Simulation summary

Mg3La3AuIn2 (P-62m), (10-10) facet, 6.6 Å film by r2SCAN => ⟨d_NN⟩ 3.015 angstrom, film thickness (nucleus to nucleus) 5.203 angstrom, shortest interatomic distance d_min 2.908 angstrom
Ti4MoC4 (I4/m) by PBEsol => E_form -0.78 eV/atom
Cd5ZnO6 (C2/m) by PBEsol => volume 12.4 Å^3/atom
IrPt (R-3m), (10-11) facet, 4.7 Å film by MGGAC => density of states within about 0.2 eV of the Fermi energy 1.238 states/eV per atom
Cd2Zn3S2Se3 (Imm2), (100) facet, 6.0 Å film by BEEF-vdW => VBM depth below vacuum 5.83 eV
Ti5Fe4Rh (P4/mmm) by PBEsol => volume 12.8 Å^3/atom
La3Mn2Sb3O14 (R-3m), gallium-on-manganese substitution (GaMn) (8-fold site), 1 in 4 by r2SCAN => M_tot per cell 15.93 μB, highest spin magnetic moment among all atomic sites 4.396 μB
C15 TaV2 by LDA => density of states within about 0.4 eV of the Fermi energy 1.348 states/eV per atom
In2Al3GaP6 (Cm) by r2SCAN => volume 22.4 Å^3/atom
UOs2Si2 (C2/m) by r2SCAN => density of states within about 0.4 eV of the Fermi energy 0.592 states/eV per atom, highest spin magnetic moment among all atomic sites 2.111 μB
TlTaF6 (Fm-3m) by SevenNet-l3i5 (machine-learned potential) => volume 26.3 Å^3/atom
RhHg2 (P4/mmm), neutral vacancy on the mercury sublattice (VHg), 24-atom cell, Rh-rich by LDA (remark: doubtful: it includes the strain energy of another functional's geometry) => formation energy 2.33 eV